Density: calculated and measured

C2HgN2O2 (Cmce). Calculations give 4.204 g/cm³ with HSE06+D3, 4.502 g/cm³ with r2SCAN+D3(BJ) and 4.26 g/cm³ with r2SCAN meta-GGA. In the lab it is 4.42 g/cm³ (fulminate).

1:2 ordered perovskite Ba3MgNb2O9. Calculations give 6.06 g/cm³ with GGA-PBE, 6.18 g/cm³ with r2SCAN meta-GGA, 6.25 g/cm³ with r2SCAN+rVV10 and 6.22 g/cm³ with r2SCANh. Measurements give 6.211 g/cm³ (perovskite, theoretical density from lattice constants) and 6.236 g/cm³ (1:2 ordered hexagonal perovskite, theoretical density from lattice parameters).

Li4SnSe4 (Pnma). Calculations give 3.71 g/cm³ with r2SCAN meta-GGA and 3.78 g/cm³ with r2SCAN+rVV10. Experiment gives 3.791 g/cm³ (orthorhombic, single crystal, calculated from X-ray cell).

beta-WP2. Calculations give 9.467 g/cm³ with DFT-LDA, 9.26 g/cm³ with r2SCAN+rVV10, 9.2 g/cm³ with r2SCAN meta-GGA, 9.128 g/cm³ with GGA-PBE and 9.372 g/cm³ with GGA-PBEsol. In the lab it is 9.17 g/cm³ (MoP2 type).

CuCl2·2H2O (Pmna). Calculations give 2.66 g/cm³ with r2SCAN+U+rVV10, 2.65 g/cm³ with r2SCAN+rVV10 and 2.669 g/cm³ with r2SCAN+D3(BJ). In the lab it is 2.51 g/cm³ (orthorhombic, 298 K), 2.54 g/cm³ (orthorhombic) and 2.47 g/cm³ (single crystal).

Pr2Zr2O7 pyrochlore. Calculations give 6.14 g/cm³ with r2SCAN meta-GGA, 6.18 g/cm³ with HSE06 hybrid DFT and 6.17 g/cm³ with r2SCANh. Experiment gives 6270 kg/m³, or 6.27 g/cm³.

KB6 (Pm-3m). Calculations give 2.29 g/cm³ with GGA-PBE and 2.31 g/cm³ with r2SCAN meta-GGA. Measurements give 2.28 g/cm³ (cubic, theoretical density) and 2.29 g/cm³ (CaB6 type, cubic, liquid displacement).

Na2SO3 (P-3). Calculations give 2.62 g/cm³ with HSE06 hybrid DFT, 2.74 g/cm³ with r2SCAN+rVV10, 2.65 g/cm³ with optB86b-vdW, 2.79 g/cm³ with HSE06+D3 and 2.69 g/cm³ with r2SCAN meta-GGA. In the lab it is 2.633 g/cm³ (288 K), 2.63 g/cm³ (printed as specific gravity) and 2.6 g/cm³.

BaSiO3 (P212121). Calculations give 4.46 g/cm³ with r2SCAN0, 4.38 g/cm³ with HSE06 hybrid DFT, 4.28 g/cm³ with GGA-PBE, 4.41 g/cm³ with r2SCAN meta-GGA and 4.476 g/cm³ with GGA-PBEsol. Experiment gives 4.399 g/cm³ (orthorhombic, 298 K), 4.4 g/cm³ and 4.44 g/cm³.

NH4H2PO3 (P21/c). Calculations give 1.78 g/cm³ with r2SCAN+rVV10. Measurements give 1.672 g/cm³ (monoclinic).

TlSmTe2 (R-3m). Calculations give 7.22 g/cm³ with r2SCAN+rVV10, 7.438 g/cm³ with GGA-PBEsol and 7.03 g/cm³ with r2SCANh. In the lab it is 7.08 g/cm³ (α-NaFeO2 type, X-ray density).

rhombohedral GeTe. Calculations give 6.5 g/cm³ with DFT-LDA, 5.914 g/cm³ with GGA-PBE, 6.12 g/cm³ with r2SCAN+rVV10, 6.357 g/cm³ with GGA-PBEsol and 5.955 g/cm³ with r2SCAN meta-GGA. Measurements give 6.2 g/cm³ (rhombohedral, low-temperature, experimental density).

AgNO2 (Imm2). Calculations give 4.76 g/cm³ with r2SCAN meta-GGA, 4.99 g/cm³ with r2SCAN+rVV10, 4.799 g/cm³ with GGA-PBEsol, 4.74 g/cm³ with optB86b-vdW and 3.9 g/cm³ with HSE06 hybrid DFT. Experiment gives 4.453 g/cm³ (orthorhombic, 299 K).

α-Zn3(PO4)2. Calculations give 3.83 g/cm³ with r2SCAN meta-GGA, 3.78 g/cm³ with GGA-PBEsol and 3.69 g/cm³ with HSE06 hybrid DFT. Measurements give 3.83 g/cm³ (monoclinic).

B1 VC. Calculations give 5.982 g/cm³ with GGA-PBEsol, 5.87 g/cm³ with r2SCAN meta-GGA, 5.9 g/cm³ with r2SCAN+rVV10, 5.818 g/cm³ with GGA-PBE and 6.099 g/cm³ with DFT-LDA. In the lab it is 5.77 g/cm³ (face-centred cubic).

garnet-type Na3Li3Cr2F12. Calculations give 3.05 g/cm³ with r2SCAN+U. Measurements give 2.99 g/cm³ (garnet, powder, experimental density, not X-ray).